Compound	Space group	System	Theory	avg. transverse strain ε_T [%]
ordered Si0.5Ge0.5	P-6m2	under uniaxial strain of +1% in the [11-20] direction	DFT (PBEsol)	-0.186
ordered In0.75Ga0.25Se	P3m1	under uniaxial strain of +2% in the [11-20] direction	PBE+D3(BJ)	-0.511
ZnTa2O6	P42/mnm	-2.4% uniaxial strain along [110]	DFT (PBE)	0.450
PdCoOSe	R3m	-1.5% uniaxial strain along [0001]	DFT (PBEsol)	0.747